Computed values

crystal & space group & case & method & remark & result \\
\hline
bare monoclinic HfO2(-111) & - & Cl atom (in Cl5W; bonded to W; Cl-W 2.34 Å) of reacted WCl6 (split into Cl5W (on Hf and O) and Cl (on Hf)), coverage 0.76 per nm² & r2SCAN ΔSCF on r2SCAN+rVV10 geometries & its lab check passed, but had no case like this; other products may be lower; less sure, as electrons probably drifted into a level that the hole pulls down & Cl 2p3/2 core ionization energy (relative to the vacuum level of the surface with no adsorbate, calibrated using one experimental peak) 203.73 eV \\
amorphous SiO2 with 4.1 OH per nm² & - & C atom (in C4H10AlO; bonded to H, O and 2 C) of the adsorbed product of the step O-H* + AlMe2(OiPr) → O-AlMe(OiPr)* + CH4, coverage 0.69 per nm² & r2SCAN+rVV10 & one small patch, and a learned potential made the glass; the surface is metastable, as it has a lower form; the product may have lower forms & r(C-H) 1.10 angstrom; r(C-O) 1.46 angstrom; C–C bond length 1.52 angstrom; vertical offset Δz from the highest non-H atom of the pre-adsorption surface 2.2 angstrom \\
Zn-doped GaP (F-43m, 7.7×10²⁰ cm⁻³, 3.12% of Ga sites substituted) & - & periodic dopants in charge state q = 0, undoped lattice parameters from r2SCAN, w/o SOC & HSE06 on r2SCAN geometries & not checked against measurements & folding-corrected band slope dE/dk at the Fermi surface relative to the undoped band's 1; spectral weight of the unfolded band at the Fermi surface 95 %; Zn-derived fraction of the band at the Fermi level EF 2.3 %; wavefunction weight of the undoped band on the replaced atom at kF 0.8 % \\
α-aluminium oxide & - & Ca_Al–F_O complex, charge +1, spin 1/2, about C1 symmetry, nucleus: Al with 6 O at 1.80 to 2.03 Å, 2.0 Å from the atom with the most spin & HSE06 & the isotropic part lacks core polarization & isotropic ²⁷Al HFCC -14.5 MHz; axial part b of the aluminum-27 hyperfine interaction (A∥ = A_iso + 2b) -0.57 MHz \\
amorphous Ga-Zn mixed oxide with a molar Ga-to-Zn ratio of 5:1 & - & O atom (bonded to 3 Ga; 3.65 Å from the defect) at an O vacancy (charge +2; the missing O was bonded to 3 Ga; nearest metals Ga at 2.2 Å, Ga at 2.3 Å, Ga at 2.4 Å, Ga at 2.9 Å and Ga at 3.3 Å) & HSE06 on r2SCAN geometries & such values missed their lab check; a learned potential made the glass & C_Q (e²qQ/h) of ¹⁷O 6.09 MHz \\
wurtzite ZnS with Mg on 4.17% of the cation sites & - & stress-free, one quasi-random Zn46Mg2S48 cell & PBEsol & not checked against measurements & a-axis lattice parameter 3.792 angstrom; lattice parameter c 6.220 angstrom \\
amorphous Ga-Zn oxide (Ga:Zn = 1:2) & - & O atom (of a hydroxyl; neighbours Zn at 2.00 Å (which has 5 O), Zn at 2.03 Å (4 O); H at 0.974 Å; 0.97 Å from the defect) at interstitial H (charge -1; as a hydroxyl; nearest metals Zn at 2.4 Å, Zn at 2.4 Å, Zn at 2.7 Å, Zn at 2.9 Å and Ga at 3.3 Å) & LAK on r2SCAN geometries & such values missed their lab check; a learned potential made the glass; metals trap two of the electrons, and in HSE06 such forms are almost never as stable as charge +1; includes a lasting rearrangement of the glass & C_Q (e²qQ/h) of ¹⁷O 6.91 MHz; EFG tensor asymmetry 0.74 \\
C-type yttrium(III) oxide & - & point defect Cl_O, charge 0, spin 1/2, about C1 symmetry, nucleus: O with 4 Y at 2.22 to 2.30 Å, 4.24 Å from the atom with the most spin & PBEsol on HSE06 geometries & - & a_iso(¹⁷O) -10.2 MHz; ¹⁷O anisotropic hfi parameter (A∥ − a)/2 -1.74 MHz; ¹⁷O CQ -0.62 MHz; integrated spin magnetization in the atom's Voronoi volume 0.039 electrons \\
amorphous In-Ga oxide (In:Ga = 2:1) & - & O atom (bonded to 2 In and 1 Ga; 2.49 Å from the defect) at interstitial H (charge -1; as H on metal; nearest metals In at 1.8 Å, In at 2.0 Å, In at 2.1 Å, Ga at 3.2 Å and In at 3.5 Å) & HSE06 on r2SCAN geometries & such values missed their lab check; a learned potential made the glass; usually not the lowest form at this charge & C_Q (e²qQ/h) of ¹⁷O 4.37 MHz \\
HfF4(-111) facet & - & ligand transfer F* + Si(CH3)4 → CH3* + SiF(CH3)3, which hands CH3 to a top Hf atom (originally bonded to 6 F), periodic surface cell, 1.78 nm² in area & r2SCAN+rVV10 & not checked against measurements & adsorption energy of the reactant in the initial state, negative when bound -0.50 eV; energy of the separated products relative to the separated reactants 0.69 eV; reaction energy from the separated reactants to the adsorbed products, before desorption 0.02 eV; desorption energy (E_des) of the gas-phase product 0.67 eV \\
niobium(IV) carbide & No. 225 & tin interstitial migration & RPBE on r2SCAN geometries & not checked against measurements; the ideal crystal is unstable in this method & 3D migration barrier 3.84 eV; dissolution energy of Sn at the rate-limiting saddle point (reference: bulk tin) 14.86 eV; ΔE (true interstitial − most stable form, on a host atom's site) 2.34 eV; Em for the direct interstitial mechanism, solute never residing on a host site 1.50 eV \\
initially clean buckled-dimer Si(100)-p(2×2) with 13.5 F atoms added per nm² & - & one impact of a neutral 15 eV Ar atom, incident along the normal, aimed at a point 0.1 Å from the highest atom, which is F, on a line that passes 0.10 Å from F 1.0 Å above the top and 1.01 Å from Si 0.2 Å below the top, slab at 0 K & PBEsol molecular dynamics & not checked against measurements; one trajectory, not a mean & final kinetic energy of the scattered Ar atom 0.74 eV; retained energy fraction of reflected Ar 4.9 % \\
V-doped SiGe (F-43m, 7.3×10²⁰ cm⁻³, 3.12% of Ge sites substituted) & - & ordered alloy, neutral dopants in a periodic supercell, undoped r2SCAN lattice parameters, without SOC & r²SCAN & not checked against measurements & doping-induced shift of the lowest sublevel of the split conduction band edge (majority spin) 0.042 eV; spectral weight of the lowest majority-spin level of the split conduction band minimum 56 %; energy shift upon doping of the second-lowest majority-spin level of the split conduction band minimum 0.258 eV; majority-spin spectral weight of the second-lowest level of the split bottom of the conduction band 23 %; third-lowest conduction band edge sublevel shift on doping (majority spin) 0.402 eV; majority-spin weight of the third-lowest level split from the CBM 10 % \\
ZrSi2 & Cmcm & Mg migration by the vacancy mechanism, on Si's site, paired with a vacancy of Si, axes c < a < b & RPBE on r2SCAN geometries & not checked against measurements; activation energies built on it missed their lab check & migration barrier Em (∥ [001]) 1.03 eV; upper bound on Em for in-plane migration in (010) 1.06 eV; upper bound on the migration barrier for three-dimensional diffusion 2.02 eV; energy of the highest solute–vacancy exchange transition state above the lowest-energy solute–vacancy pair 0.35 eV \\
sinoite (disilicon dinitride oxide) & - & Al_Si–N_O complex, charge 0, spin 1, about C1 symmetry, nucleus: N with 2 Si at 1.69 Å and 1 Al at 1.79 Å, 2.89 Å from the atom with the most spin, mean of 2 alike & PBEsol on HSE06 geometries & the sign means little, as η is near 1 & ¹⁴N quadrupole coupling constant e²qQ/h -1.04 MHz \\
bare Si0.5Ge0.5(100) in the p(2×2) buckled-dimer reconstruction & - & etch step F2(g) → F (on 1 Ge) + F (on 1 Si) (F2 breaking its F-F bond), simulation box with 1.22 nm² in-plane area & rev-vdW-DF2//r2SCAN+rVV10 & not checked against measurements; one random arrangement of the alloy & ΔE_rxn from isolated reactants to product -7.53 eV \\
Ru substituting for Al at the coincidence interface of NiAl(110) with Ru(0001) & - & substituting on the most compressed Al site, solute coverage 1 atom/0.93 nm², coincidence of 8:15 surface cells, twist angle 30°, in-plane strain in Ru of -0.2% and -2.2% & r²SCAN & not checked against measurements; an idealized interface, with no sites tried inside the Ru & E_seg vs. substitutional solute in bulk NiAl (E_seg < 0: segregation favored) 0.06 eV \\
V_N with H added near the fully strained Al0.25Ga0.75N/GaN(0001) interface & - & 1.6 Å into the Al0.25Ga0.75N from interface 2, the N face, (000-1), of GaN against Al0.25Ga0.75N & r²SCAN & one site in one model; the passivant doesn't stay bonded at the defect; the same calculation in HSE06 missed its lab check & trap energy ET − EV for the +2/0 transition, with respect to the GaN valence band 1.65 eV \\
alpha-quartz germanium oxide & - & F_O–Y_Ge complex, charge +1, spin 1/2, about C1 symmetry, nucleus: Ge with 4 O at 1.73 to 1.74 Å, 3.6 Å from the atom with the most spin & DD-PBE0 on HSE06 geometries & the isotropic part lacks core polarization & ⁷³Ge Fermi contact hyperfine interaction 0.58 MHz; b(⁷³Ge) (hyperfine tensor with A∥ = a + 2b) -0.06 MHz \\
pristine GaN(10-10) & - & surface Ga atom (bonded to 3 N, and to C of the adsorbate; 0.1 Å above the adsorbate-free surface's top heavy atom; one of 2 alike) beside reacted GaMe3 (split into CH3Ga (on Ga and N) and 2 × CH3 (on Ga)), θ = 1.01 nm⁻² & HSE06 ΔSCF on r2SCAN+rVV10 geometries & its lab check passed, but had no case like this; its calibration, in a metal, may not carry over; other products may be lower & Ga 2p3/2 core ionization energy (relative to the vacuum level of the surface with no adsorbate, calibrated using one experimental peak) 1121.49 eV \\
amorphous In-Zn mixed oxide with a molar In-to-Zn ratio of 2:1 & - & O atom (bonded to 2 In and 1 Zn; 3.33 Å from the defect) at an O vacancy (charge +2; the missing O was bonded to 2 In and 2 Zn; nearest metals Zn at 2.0 Å, In at 2.2 Å, Zn at 2.3 Å, In at 2.4 Å and In at 3.6 Å) & r²SCAN & such values missed their lab check; a learned potential made the glass; includes a lasting rearrangement of the glass & C_Q (e²qQ/h) of ¹⁷O 4.50 MHz; EFG tensor asymmetry 0.36 \\
Ti at a Mo site of the coincidence interface joining the (110) face of tetragonal MoSi2 to the (0001) face of β-Si3N4 & - & areal solute density 1/0.53 nm⁻², commensurate 3:1 surface cells, θ = 29.9°, ε(Si3N4) = 3.1%, 2.8% & r²SCAN & not checked against measurements; an idealized interface, with no sites tried inside the Si3N4 & minimum segregation energy over all sites, relative to a substitutional site in bulk MoSi2 (negative if bound) -0.44 eV \\
thermal ALD of Ru on Ru(10-11) using Ru(Me-amd)2(CO)2 and H2O & - & doses: 10 Pa for 2 s then 100 Pa for 10 s, with 5 s purges, Me-amd: N,N'-dimethylacetamidinate & a mean-field microkinetic model on optB88-vdW//rev-vdW-DF2 (worse than guessing on published processes) & this model missed its lab check; the precursor already loosens a ligand as it lands; the model has no sink for the precursor's carbon, so any that stays limits growth; self-limited growth & net growth per cycle (GPC) of Ru at 200 °C 2.4 atoms/nm²; net growth per cycle (GPC) of Ru at 300 °C 5.3 atoms/nm²; net growth per cycle (GPC) of Ru at 400 °C 5.5 atoms/nm² \\
amorphous In-Zn oxide (In:Zn = 1:3) & - & O atom (bonded to 1 In and 3 Zn; to 1 In and 2 Zn without the defect; 2.72 Å from the defect) at an O vacancy (charge 0; the missing O was bonded to 4 Zn; nearest metals Zn at 1.2 Å, Zn at 1.5 Å, Zn at 2.6 Å, Zn at 3.0 Å and Zn at 3.0 Å) & LAK on r2SCAN geometries & such values missed their lab check; a learned potential made the glass; it may ionize in a larger cell; includes a lasting rearrangement of the glass & C_Q (e²qQ/h) of ¹⁷O 1.79 MHz \\